compound  space group  method  heat of formation [eV atom⁻¹]
Mg<sub>2</sub>Ru<sub>5</sub>GaSi<sub>2</sub>  No. 127  r2SCAN meta-GGA  -0.36
LaAu<sub>2</sub>InGa  No. 129  r2SCAN meta-GGA  -0.69
SrLaIn  No. 156  r2SCAN meta-GGA  -0.43
Ba<sub>2</sub>ThCd<sub>2</sub>Sb<sub>4</sub>  No. 12  r2SCAN+rVV10  -0.95
CaIrZnGa  No. 38  r2SCAN meta-GGA  -0.53
NbW<sub>2</sub>MoS<sub>8</sub>  No. 25  r2SCAN+rVV10  -1.00
LaHfPd<sub>4</sub>Al<sub>2</sub>  No. 187  r2SCAN meta-GGA  -0.84
TiPd<sub>9</sub>Sb<sub>2</sub>  No. 123  r2SCAN meta-GGA  -0.46